Calculated properties

formula, space group, system, method, remark, result
NbWO4, I41md, "neutral W-on-Nb antisite, 36-atom cell", r2SCAN+SOC, -, density of states within about 0.4 eV of the Fermi level 0.313 states/eV per atom
Hf2Au2In, "P4_2/mnm, tetragonal", "In-site Pb (Pb_In), sublattice concentration 1/8", GGA-PBEsol, -, density of states within about 0.4 eV of the Fermi level 0.565 states/eV per atom
Hf2FePdCu2Al2, "Pmm2, orthorhombic", "Pd-site Ni (Ni_Pd), sublattice concentration 1/4", BEEF-vdW, -, density of states within about 0.4 eV of the Fermi level 0.518 states/eV per atom; net spin moment of the cell 0.000 μB; largest spin moment on one atom 1.530 μB
Y2Ni3IrGe4, "P-4m2, tetragonal", "neutral vacancy on the Ni sublattice (V_Ni) (4-fold site), simulation box of 30 atoms", HSE, -, density of states within about 0.4 eV of the Fermi level 0.336 states/eV per atom
TiNb2Mo4Ag, C2/m, -, MS-B86bl, "doubtful: the average over energy may be far from the value at the Fermi level itself, and can even change the other way", density of states within about 0.4 eV of the Fermi level 1.000 states/eV per atom
Cd2SnGeAs4, "I-42m, tetragonal", -, SCAN+rVV10, -, density of states within about 0.4 eV of the Fermi level 0.136 states/eV per atom
Pd2InO4, "C2/c, monoclinic", "In-site Sn (Sn_In), sublattice concentration 1/4", AM05, -, density of states within about 0.4 eV of the Fermi level 0.222 states/eV per atom
Hf3RhCo2Al3, "P31m, trigonal", "neutral vacancy on the Al sublattice (V_Al), simulation box of 27 atoms", AM05, -, density of states within about 0.4 eV of the Fermi level 0.654 states/eV per atom
MgCu6Zn6, P6/mmm, "neutral Mg-on-Zn antisite (15-fold site), 39-atom cell", DFT-LDA, -, density of states within about 0.4 eV of the Fermi level 0.281 states/eV per atom
Nb4N3, Fmmm, -, GGA-PBEsol, -, density of states within about 0.4 eV of the Fermi level 0.399 states/eV per atom
CoPtPdCu, P4mm, "Li substituting for Cu, 1 in 8", r²SCAN, -, density of states within about 0.4 eV of the Fermi level 0.710 states/eV per atom; spin polarisation near the Fermi level -54.08 %; net spin moment of the cell 20.96 μB; largest spin moment on one atom 2.245 μB
Ta3AlC, "Cmcm, orthorhombic", -, GGA-PBEsol, -, density of states within about 0.4 eV of the Fermi level 0.386 states/eV per atom; shear modulus (Hill average) 102.8 GPa; Young's modulus (Hill average) 266.4 GPa; Poisson's ratio (Hill average) 0.296
GaBPSb, Cm, "Ge substituting for P (next to 1 B), 1 in 6", HSE, -, density of states within about 0.4 eV of the Fermi level 0.100 states/eV per atom
ZrTiV2Si8, "P1, triclinic", -, r2SCAN+rVV10, -, density of states within about 0.4 eV of the Fermi level 0.441 states/eV per atom
TaNb6In, Pm-3, -, r2SCAN+SOC, -, density of states within about 0.4 eV of the Fermi level 0.938 states/eV per atom
WCrB, "Immm, orthorhombic", "neutral antisite W on the Cr sublattice (W_Cr), simulation box of 30 atoms", GGA-PBEsol, -, density of states within about 0.4 eV of the Fermi level 0.500 states/eV per atom
Ta5Al3, "Cmmm, orthorhombic", "Al-site In (In_Al) (next to 4 Al and 8 Ta), sublattice concentration 1/12", r2SCAN+rVV10, -, density of states within about 0.4 eV of the Fermi level 0.552 states/eV per atom
Ta3Sn, P4/mmm, "Bi substituting for Sn, 1 in 8", r2SCAN+rVV10, -, density of states within about 0.4 eV of the Fermi level 0.654 states/eV per atom
LaPdTl, "P31m, trigonal", -, r2SCAN+rVV10, -, density of states within about 0.4 eV of the Fermi level 0.609 states/eV per atom
MnRh5Cu2, "I4/mmm, tetragonal", -, r²SCAN, -, density of states within about 0.4 eV of the Fermi level 1.085 states/eV per atom; spin polarisation near the Fermi level 29.37 %; largest spin moment on one atom 3.713 μB
Ti2W2AlC3, "P6_3mc, hexagonal", "C-site B (B_C) (site 1 of 3), 4.17% B doping", r²SCAN, -, density of states within about 0.4 eV of the Fermi level 0.266 states/eV per atom
Zr3IrCoNiAl3, "P3, trigonal", "neutral antisite Ir on the Zr sublattice (Ir_Zr), simulation box of 27 atoms", HSE, -, density of states within about 0.4 eV of the Fermi level 0.416 states/eV per atom
CoGa5, I4/mcm, -, HSEsol, -, density of states within about 0.4 eV of the Fermi level 0.258 states/eV per atom
La6In2C, "Fm-3m, cubic", "In-site Cd (Cd_In), sublattice concentration 1/8", r2SCAN+rVV10, -, density of states within about 0.4 eV of the Fermi level 0.944 states/eV per atom
Zr3In2Al, P4/mmm, "Tl substituting for Al, 1 in 4", GGA-PBEsol, -, density of states within about 0.4 eV of the Fermi level 0.683 states/eV per atom
PdCuIn4, "I422, tetragonal", -, mBEEF, -, density of states within about 0.4 eV of the Fermi level 0.373 states/eV per atom
4H hexagonal Ag, -, "substitutional Ta (Ta_Ag) (site 2 of 2), sublattice concentration 1/36", HSE, -, density of states within about 0.4 eV of the Fermi level 0.292 states/eV per atom
Sr3Ni4Sb4, "I-42m, tetragonal", "Sr-site Ca (Ca_Sr), sublattice concentration 1/9", MS0, -, density of states within about 0.4 eV of the Fermi level 0.574 states/eV per atom
Zr2Ir3Ni3, "Pmmm, orthorhombic", -, TM, -, density of states within about 0.4 eV of the Fermi level 0.781 states/eV per atom
SrIrIn6, Pmma, -, HSE, -, density of states within about 0.4 eV of the Fermi level 0.254 states/eV per atom
A15 Ta3Au, "Pm-3n, cubic", "Au-site Hf (Hf_Au), sublattice concentration 1/8", GGA-PBEsol, -, density of states within about 0.4 eV of the Fermi level 1.033 states/eV per atom
VIr3, "P6_3/mmc, hexagonal", -, HSE, -, density of states within about 0.4 eV of the Fermi level 0.320 states/eV per atom; shear modulus (Hill average) 216.2 GPa; Young's modulus (Hill average) 543.4 GPa; elastic constant C11 693.4 GPa; elastic constant C12 212.8 GPa; elastic constant C13 197.9 GPa